Computed values

Within GGA-PBEsol, the (110) surface of Ag7Cu intermetallic (space group No. 123) (8.1 Å film) is found to have a surface energy of 1.18 J/m^2.